Task: estimate the r²SCAN result for monoclinic SnSSe (#5) (C2 order).
Answer: energy relative to the I212121 order 1.212 meV/atom

Q: What does LDA give for SiGe (Pmma)?
A: The energy relative to the I212121 order is 1.094 meV/atom.

Q: What does AM05 give for BeSiCO (Amm2) (remark: doubtful: it includes the strain energy of another functional's geometry)?
A: The energy relative to the I212121 order is 79.80 meV/atom.

Task: estimate the PBE result for monoclinic GaInPAs (#5) (C2 order).
Answer: energy relative to the I212121 order 1.108 meV/atom